First-principles data

Formula  Symmetry  Method  Result
stannite-type CuZn2InSe4  -  PBEsol, with HSE06's band energies  acoustic phonon contribution to electron resistivity (to the nearest 5%) 0.00 %; electron transport relaxation time τ_e 130 fs; best-axis electron mobility from a full-matrix-element calculation 2000 cm²/Vs; magnitude of the Seebeck coefficient at an electron concentration of 10¹⁸ cm⁻³ in that model 200 μV K⁻¹; conduction-band density-of-states mass from the HSE06 band structure 0.12 m0; electron mobility perpendicular to the c axis in a tetragonal, trigonal or hexagonal crystal 2000 cm²/Vs
Mg3ZnO4  Pm-3m  PBEsol, with HSE06's band energies  acoustic phonon contribution to electron resistivity (to the nearest 5%) 0.00 %; electron transport relaxation time τ_e 52 fs; best-axis electron mobility from a full-matrix-element calculation 290 cm²/Vs; magnitude of the Seebeck coefficient at an electron concentration of 10¹⁸ cm⁻³ in that model 290 μV K⁻¹; conduction-band density-of-states mass from the HSE06 band structure 0.30 m0; electron mobility weighted by the density-of-states effective mass to the power 3/2 49 cm²/Vs
trigonal cadmium metaarsenate  No. 162  PBEsol, with HSE06's band energies  acoustic phonon contribution to electron resistivity (to the nearest 5%) 0.00 %; electron transport relaxation time τ_e 28 fs; best-axis electron mobility from a full-matrix-element calculation 190 cm²/Vs; magnitude of the Seebeck coefficient at an electron concentration of 10¹⁸ cm⁻³ in that model 290 μV K⁻¹; conduction-band density-of-states mass from the HSE06 band structure 0.29 m0; electron mobility perpendicular to the c axis in a tetragonal, trigonal or hexagonal crystal 190 cm²/Vs
tetragonal lithium scandium oxide  No. 141  PBEsol, with HSE06's band energies  acoustic phonon contribution to electron resistivity (to the nearest 5%) 5 %; electron transport relaxation time τ_e 27 fs; best-axis electron mobility from a full-matrix-element calculation 89 cm²/Vs; magnitude of the Seebeck coefficient at an electron concentration of 10¹⁸ cm⁻³ in that model 420 μV K⁻¹; conduction-band density-of-states mass from the HSE06 band structure 0.81 m0; electron mobility perpendicular to the c axis in a tetragonal, trigonal or hexagonal crystal 89 cm²/Vs
monoclinic Ag2CdSiSeS3  No. 8  PBEsol, with HSE06's band energies  acoustic phonon contribution to electron resistivity (to the nearest 5%) 5 %; electron transport relaxation time τ_e 41 fs; best-axis electron mobility from a full-matrix-element calculation 340 cm²/Vs; magnitude of the Seebeck coefficient at an electron concentration of 10¹⁸ cm⁻³ in that model 270 μV K⁻¹; conduction-band density-of-states mass from the HSE06 band structure 0.21 m0; electron mobility weighted by the density-of-states effective mass to the power 3/2 31 cm²/Vs
hexagonal LiBaP  No. 194  PBEsol, with HSE06's band energies  acoustic phonon contribution to electron resistivity (to the nearest 5%) 5 %; electron transport relaxation time τ_e 13 fs; best-axis electron mobility from a full-matrix-element calculation 56 cm²/Vs; magnitude of the Seebeck coefficient at an electron concentration of 10¹⁸ cm⁻³ in that model 510 μV K⁻¹; conduction-band density-of-states mass from the HSE06 band structure 1.21 m0; electron mobility perpendicular to the c axis in a tetragonal, trigonal or hexagonal crystal 56 cm²/Vs
α-lithium aluminium oxide  -  PBEsol, with HSE06's band energies  acoustic phonon contribution to electron resistivity (to the nearest 5%) 15 %; electron transport relaxation time τ_e 44 fs; best-axis electron mobility from a full-matrix-element calculation 160 cm²/Vs; magnitude of the Seebeck coefficient at an electron concentration of 10¹⁸ cm⁻³ in that model 360 μV K⁻¹; conduction-band density-of-states mass from the HSE06 band structure 0.52 m0; electron mobility perpendicular to the c axis in a tetragonal, trigonal or hexagonal crystal 160 cm²/Vs
orthorhombic MgCd2S3  No. 36  PBEsol, with HSE06's band energies  acoustic phonon contribution to electron resistivity (to the nearest 5%) 5 %; electron transport relaxation time τ_e 35 fs; best-axis electron mobility from a full-matrix-element calculation 270 cm²/Vs; magnitude of the Seebeck coefficient at an electron concentration of 10¹⁸ cm⁻³ in that model 260 μV K⁻¹; conduction-band density-of-states mass from the HSE06 band structure 0.22 m0; acoustic-phonon share of the inverse hole mobility 1/μ_h (nearest 5%) 15 %
rhombohedral BaHgO2  No. 166  PBEsol, with HSE06's band energies  acoustic phonon contribution to electron resistivity (to the nearest 5%) 5 %; electron transport relaxation time τ_e 7 fs; best-axis electron mobility from a full-matrix-element calculation 17 cm²/Vs; magnitude of the Seebeck coefficient at an electron concentration of 10¹⁸ cm⁻³ in that model 560 μV K⁻¹; conduction-band density-of-states mass from the HSE06 band structure 2.33 m0; electron mobility perpendicular to the c axis in a tetragonal, trigonal or hexagonal crystal 17 cm²/Vs
Mg2CdZnS4  I-42m  PBEsol, with HSE06's band energies  acoustic phonon contribution to electron resistivity (to the nearest 5%) 5 %; electron transport relaxation time τ_e 37 fs; best-axis electron mobility from a full-matrix-element calculation 280 cm²/Vs; magnitude of the Seebeck coefficient at an electron concentration of 10¹⁸ cm⁻³ in that model 260 μV K⁻¹; conduction-band density-of-states mass from the HSE06 band structure 0.23 m0; electron mobility perpendicular to the c axis in a tetragonal, trigonal or hexagonal crystal 280 cm²/Vs
1T-germanium disulphide  No. 164  PBEsol, with HSE06's band energies  acoustic phonon contribution to electron resistivity (to the nearest 5%) 10 %; electron transport relaxation time τ_e 18 fs; best-axis electron mobility from a full-matrix-element calculation 100 cm²/Vs; magnitude of the Seebeck coefficient at an electron concentration of 10¹⁸ cm⁻³ in that model 500 μV K⁻¹; conduction-band density-of-states mass from the HSE06 band structure 1.76 m0; μ_e ⊥ c 100 cm²/Vs
CuPt-ordered GaAlAs2  -  PBEsol, with HSE06's band energies  acoustic phonon contribution to electron resistivity (to the nearest 5%) 10 %; electron transport relaxation time τ_e 290 fs; best-axis electron mobility from a full-matrix-element calculation 5300 cm²/Vs; magnitude of the Seebeck coefficient at an electron concentration of 10¹⁸ cm⁻³ in that model 170 μV K⁻¹; conduction-band density-of-states mass from the HSE06 band structure 0.10 m0; acoustic-phonon share of the inverse hole mobility 1/μ_h (nearest 5%) 20 %
RhSbS  P213  PBEsol, with HSE06's band energies  acoustic phonon contribution to electron resistivity (to the nearest 5%) 10 %; electron transport relaxation time τ_e 21 fs; best-axis electron mobility from a full-matrix-element calculation 17 cm²/Vs; magnitude of the Seebeck coefficient at an electron concentration of 10¹⁸ cm⁻³ in that model 630 μV K⁻¹; conduction-band density-of-states mass from the HSE06 band structure 4.21 m0; thermopower magnitude at a hole density of 10¹⁸ cm⁻³ from the same model 480 μV K⁻¹
ZrCl2  P63/mmc  PBEsol, with HSE06's band energies  acoustic phonon contribution to electron resistivity (to the nearest 5%) 5 %; electron transport relaxation time τ_e 32 fs; best-axis electron mobility from a full-matrix-element calculation 89 cm²/Vs; magnitude of the Seebeck coefficient at an electron concentration of 10¹⁸ cm⁻³ in that model 520 μV K⁻¹; conduction-band density-of-states mass from the HSE06 band structure 2.19 m0; acoustic-phonon share of the inverse hole mobility 1/μ_h (nearest 5%) 5 %
tetragonal Rb2BaBr4  No. 122  PBEsol, with HSE06's band energies  acoustic phonon contribution to electron resistivity (to the nearest 5%) 0.00 %; electron transport relaxation time τ_e 7 fs; best-axis electron mobility from a full-matrix-element calculation 36 cm²/Vs; magnitude of the Seebeck coefficient at an electron concentration of 10¹⁸ cm⁻³ in that model 350 μV K⁻¹; conduction-band density-of-states mass from the HSE06 band structure 0.32 m0; acoustic-phonon share of the inverse hole mobility 1/μ_h (nearest 5%) 0.00 %
orthorhombic ZnAlON  No. 26  PBEsol, with HSE06's band energies  acoustic phonon contribution to electron resistivity (to the nearest 5%) 15 %; electron transport relaxation time τ_e 43 fs; best-axis electron mobility from a full-matrix-element calculation 300 cm²/Vs; magnitude of the Seebeck coefficient at an electron concentration of 10¹⁸ cm⁻³ in that model 290 μV K⁻¹; conduction-band density-of-states mass from the HSE06 band structure 0.29 m0; electron mobility weighted by the density-of-states effective mass to the power 3/2 40 cm²/Vs
orthorhombic RbTl2NbO4  No. 44  PBEsol, with HSE06's band energies  acoustic phonon contribution to electron resistivity (to the nearest 5%) 5 %; electron transport relaxation time τ_e 6 fs; best-axis electron mobility from a full-matrix-element calculation 24 cm²/Vs; magnitude of the Seebeck coefficient at an electron concentration of 10¹⁸ cm⁻³ in that model 450 μV K⁻¹; conduction-band density-of-states mass from the HSE06 band structure 0.84 m0; electron mobility weighted by the density-of-states effective mass to the power 3/2 12 cm²/Vs
BaMg2P2  P-3m1  PBEsol, with HSE06's band energies  acoustic phonon contribution to electron resistivity (to the nearest 5%) 10 %; electron transport relaxation time τ_e 19 fs; best-axis electron mobility from a full-matrix-element calculation 100 cm²/Vs; magnitude of the Seebeck coefficient at an electron concentration of 10¹⁸ cm⁻³ in that model 480 μV K⁻¹; conduction-band density-of-states mass from the HSE06 band structure 1.22 m0; acoustic-phonon share of the inverse hole mobility 1/μ_h (nearest 5%) 10 %
orthorhombic Ag2GeS3  No. 36  PBEsol, with HSE06's band energies  acoustic phonon contribution to electron resistivity (to the nearest 5%) 0.00 %; electron transport relaxation time τ_e 52 fs; best-axis electron mobility from a full-matrix-element calculation 510 cm²/Vs; magnitude of the Seebeck coefficient at an electron concentration of 10¹⁸ cm⁻³ in that model 270 μV K⁻¹; conduction-band density-of-states mass from the HSE06 band structure 0.21 m0; momentum relaxation time τ_m for holes 16 fs
Bi2OSe2  P4/nmm  PBEsol, with HSE06's band energies  acoustic phonon contribution to electron resistivity (to the nearest 5%) 0.00 %; electron transport relaxation time τ_e 29 fs; best-axis electron mobility from a full-matrix-element calculation 640 cm²/Vs; magnitude of the Seebeck coefficient at an electron concentration of 10¹⁸ cm⁻³ in that model 410 μV K⁻¹; conduction-band density-of-states mass from the HSE06 band structure 0.81 m0; μ_e ⊥ c 640 cm²/Vs
tetragonal Cu2InBS4  No. 82  PBEsol, with HSE06's band energies  acoustic phonon contribution to electron resistivity (to the nearest 5%) 5 %; electron transport relaxation time τ_e 67 fs; best-axis electron mobility from a full-matrix-element calculation 460 cm²/Vs; magnitude of the Seebeck coefficient at an electron concentration of 10¹⁸ cm⁻³ in that model 290 μV K⁻¹; conduction-band density-of-states mass from the HSE06 band structure 0.25 m0; electron mobility perpendicular to the c axis in a tetragonal, trigonal or hexagonal crystal 460 cm²/Vs
orthorhombic perovskite scandium orthoaluminate  -  PBEsol, with HSE06's band energies  acoustic phonon contribution to electron resistivity (to the nearest 5%) 10 %; electron transport relaxation time τ_e 7 fs; best-axis electron mobility from a full-matrix-element calculation 6 cm²/Vs; magnitude of the Seebeck coefficient at an electron concentration of 10¹⁸ cm⁻³ in that model 670 μV K⁻¹; conduction-band density-of-states mass from the HSE06 band structure 6.55 m0; electron mobility weighted by the density-of-states effective mass to the power 3/2 61 cm²/Vs
spinel MgSc2Se4  Fd-3m  PBEsol, with HSE06's band energies  acoustic phonon contribution to electron resistivity (to the nearest 5%) 0.00 %; electron transport relaxation time τ_e 22 fs; best-axis electron mobility from a full-matrix-element calculation 78 cm²/Vs; magnitude of the Seebeck coefficient at an electron concentration of 10¹⁸ cm⁻³ in that model 350 μV K⁻¹; conduction-band density-of-states mass from the HSE06 band structure 0.45 m0; electron mobility weighted by the density-of-states effective mass to the power 3/2 24 cm²/Vs
CdSc2S4  Fd-3m  PBEsol, with HSE06's band energies  acoustic phonon contribution to electron resistivity (to the nearest 5%) 0.00 %; electron transport relaxation time τ_e 34 fs; best-axis electron mobility from a full-matrix-element calculation 180 cm²/Vs; magnitude of the Seebeck coefficient at an electron concentration of 10¹⁸ cm⁻³ in that model 290 μV K⁻¹; conduction-band density-of-states mass from the HSE06 band structure 0.30 m0; electron mobility weighted by the density-of-states effective mass to the power 3/2 31 cm²/Vs